conversion of surface-bound RhF6 and BH2 into surface-bound RhF5 and BH2F on Rh(111) / optB88-vdW//rev-vdW-DF2 (remark: the same calculation in rev-vdW-DF2 missed its lab check; further bonds break past the saddle) / activation barrier with respect to the separately adsorbed reactants: 0.34 eV
gaseous RuCl3(OH)⁺, cation of: trichloro(hydroxo)ruthenium / ωB97M-V//ωB97X-D3(BJ) / multiplicity of the electronic ground state: 2